DFT results

compound, space group, case, functional, remark, result
intermetallic Li₇Pb₂, "Cmmm, No. 65", "neutral v_Li center (site 1 of 6), 36-site supercell", r2SCAN meta-GGA, -, density of states within about 0.4 eV of the Fermi energy 0.176 states/eV per atom
Cr, "Im-3m, No. 229", "Ti_Cr center, dopant: Ti, 6.25%", GGA-PBE, -, density of states within about 0.4 eV of the Fermi energy 0.681 states/eV per atom
hafnium cobalt nickel silicide (HfCoNiSi₂), "I-4m2, No. 119", -, GGA-PBEsol, -, density of states within about 0.4 eV of the Fermi energy 0.629 states/eV per atom; spin polarization near E_F 1.23 %; highest spin magnetic moment among all atomic sites 0.358 μB
WMoSi4, Cmme, "neutral W vacancy, 36-atom cell", GGA-PBEsol, -, density of states within about 0.4 eV of the Fermi energy 0.126 states/eV per atom
half-Heusler NbCoSb, F-43m, "As substituting for Sb, 1 in 8", GGA-PBEsol, -, density of states within about 0.4 eV of the Fermi energy 1.006 states/eV per atom; spin polarization near E_F 1.10 %; total magnetic moment per cell 0.582 μB; highest spin magnetic moment among all atomic sites 0.174 μB
Ga4 P1 Sb3, "P-43m, No. 215", -, SCAN, -, density of states within about 0.4 eV of the Fermi energy 0.027 states/eV per atom
intermetallic AuIn₂AgSn, "Amm2, No. 38", -, DFT-LDA, doubtful, density of states within about 0.4 eV of the Fermi energy 0.384 states/eV per atom
tantalum tungsten molybdenum silicide (TaW₂MoSi₈), "P2/m, No. 10", "neutral v_Si center (next to 1 Mo, 5 Si, 2 Ta and 2 W), 24-site supercell", r2SCAN meta-GGA, -, density of states within about 0.4 eV of the Fermi energy 0.334 states/eV per atom
AlBP2, C2/m, "Ge substituting for P (next to 1 B), 12.5% Ge", GGA-PBEsol, -, density of states within about 0.4 eV of the Fermi energy 0.089 states/eV per atom
S7 Se1 Ta1 W3, "P3m1, No. 156", "neutral v_W center (site 2 of 3), 36-site supercell", rev-vdW-DF2, -, density of states within about 0.4 eV of the Fermi energy 0.276 states/eV per atom
titanium niobium boride (TiNbB₂), "Amm2, No. 38", -, LAK, -, density of states within about 0.4 eV of the Fermi energy 0.358 states/eV per atom
copper oxide (CuO), "P4₂/mmc, No. 131", "N_O center, dopant: N, 25%", r2SCAN meta-GGA, -, density of states within about 0.4 eV of the Fermi energy 0.441 states/eV per atom
Ge5 Si1 Sn6, "P1, No. 1", "neutral v_Ge center (site 4 of 5), 24-site supercell", rev-vdW-DF2, -, density of states within about 0.4 eV of the Fermi energy 0.225 states/eV per atom
cobalt nickel silicide (Co₂NiSi₆), "P-3m1, No. 164", "As_Si center (next to 4 Co), dopant: As, 16.7%", r2SCAN meta-GGA, -, density of states within about 0.4 eV of the Fermi energy 0.174 states/eV per atom
Ta2WCN2, Amm2, -, revPBE, doubtful, density of states within about 0.4 eV of the Fermi energy 0.140 states/eV per atom
intermetallic SrZn₁₃, "Fm-3c, No. 226", "neutral Znᵢ center, 28-site supercell", GGA-PBE, -, density of states within about 0.4 eV of the Fermi energy 0.206 states/eV per atom